Calculated properties

| Compound | System | Method | Remark | Segregation energy, E_seg, with the solute at an interstitial site in bulk Al3Sc as reference (negative for attraction) [eV] |
|---|---|---|---|---|
| interstitial B segregated to the Al3Sc(111)/α-quartz SiO2(0001) interface with O termination of the SiO2 | lowest-energy interstitial site, 1 solute per 0.87 nm², 3:4 surface-cell coincidence, twist 30°, SiO2 strain 1.7% and 1.7% | r²SCAN | not checked against measurements; an idealized interface, with no sites tried inside the SiO2; the partner has distorted; a lower structure may exist | -1.91 |